compound  symmetry  system  theory  remark  result  experiment
ordered GeSe0.5Te0.5(010) surface  Cm, #8  8.1 Å thick film  DFT-PBEsol  -  calculated band gap 0.58 eV  -
rock-salt indium nitride  -  In_i×, In-rich limit, 32-atom supercell  PET-MAD-S 1.6 (machine-learned potential)  -  formation energy 7.73 eV  -
MoPt2-type VPt2(010) surface  -  9.6 Å thick film  DFT (LDA)  -  calculated band gap 0.00 eV  -
WMoS2Se2  P3m1  Re substituting for Mo, 1 in 4  PBE+D3(BJ)  -  substitution energy 1.78 eV  -
anatase titanium dioxide(110) surface  -  9.3 Å thick film  RPBE  -  electron affinity 4.24 eV  TiO2 (anatase, I41/amd): electron affinity = 3.9 eV
KP2  Fd-3m, #227  -  DFT (r2SCAN)  -  calculated band gap 0.00 eV  -
SrMg  Cmmm, #65  -  DFT (r2SCAN)  -  calculated band gap 0.00 eV  -
ordered Mg0.5Zn0.5O(11-20) surface  R3m, #160  6.5 Å thick film  DFT-PBE  -  ionization potential 5.59 eV  -
Li2TaNbO6(11-20) surface  R-3, #148  10.4 Å thick film  WC  doubtful: it includes the strain energy of another functional's geometry  surface energy 1.05 J/m2  -
Mg2ZnS3  Immm, #71  Zn_S× (site 2 of 2), pure-element reservoirs, 30-atom supercell  PET-OMAD-S (machine-learned potential)  -  formation energy 4.37 eV  -
Sc3S2N  Immm, #71  -  DFT (r2SCAN)  -  density of states within about 0.4 eV of the Fermi level 0.410 states/eV per atom  -
RuNi3(001) surface  Pmmn, #59  8.6 Å thick film  DFT-PBEsol  -  calculated band gap 0.00 eV  -
A-lanthana  -  P_O (4-fold site), x_P = 5.56%  HSE06+D4  -  calculated widest gap near the Fermi level 2.832 eV; calculated gap between filled and empty levels 0.000 eV; net spin moment of the cell 1 μB; largest spin moment on one atom 0.505 μB  undoped La2O3 (P-3m1): band gap = 6.0 eV
L12 TiPt3(111) surface  -  13.5 Å thick film  DFT-PBE  -  density of states within about 0.2 eV of the Fermi level 0.404 states/eV per atom  -
ordered Ge0.5Si0.5O2(010) surface  Cmmm, #65  9.3 Å thick film  rev-vdW-DF2  -  ionization potential 7.79 eV  -
ordered Ga0.875Al0.125P  P3m1, #156  Al_P× (site 1 of 8), 48-atom simulation cell  DFT-PBEsol  -  mean outward shift of the defect site's first shell of neighbours 0.102 Å; largest shift of a host atom 0.144 Å  -